Relaxed structures from a DFT study of the gas-phase oxidative addition CoCl2 + CH3CH2I → Co(C2H5)Cl2I

They can include metastable forms and fragments. Learned potentials proposed many of the starting structures.

A free molecule (2 C, 2 Cl, 1 Co, 5 H and 1 I atoms, doublet), relaxed in ωB97X-D3(BJ):
11
pbc="F F F"
Co 1.35 -0.479 -0.235
C -0.373 0.589 -0.309
H -0.72 0.247 -1.294
H 0.034 1.609 -0.316
C -1.222 0.21 0.867
H -0.75 0.494 1.818
H -2.186 0.749 0.792
H -1.449 -0.866 0.877
Cl 0.641 -2.43 -0.96
Cl 2.277 0.585 1.361
I 2.398 -0.71 -2.601

A free molecule (2 C, 2 Cl, 1 Co, 5 H and 1 I atoms, quartet), relaxed in ωB97X-D3(BJ):
11
pbc="F F F"
Co 0.674 -1.047 0.975
C 0.175 0.701 -0.072
H -0.04 1.316 0.809
H 1.168 0.878 -0.501
C -0.945 0.42 -1.012
H -1.159 1.381 -1.524
H -1.86 0.106 -0.493
H -0.674 -0.315 -1.78
Cl -1.155 -1.222 2.008
Cl 1.308 -2.161 -0.698
I 2.507 -0.057 2.29

The reactants' complex (2 C, 2 Cl, 1 Co, 5 H and 1 I atoms, quartet), relaxed in ωB97X-D3(BJ):
11
pbc="F F F"
Co 0.861 0.9 2.358
Cl 1.655 0.053 4.165
Cl -0.054 2.408 1.118
C -1.132 -0.43 -1.045
H -1.542 0.143 -0.201
H -1.459 -1.477 -0.961
H -1.551 -0.011 -1.974
C 0.378 -0.314 -1.093
H 0.721 0.726 -1.12
H 0.833 -0.882 -1.914
I 1.29 -1.116 0.666
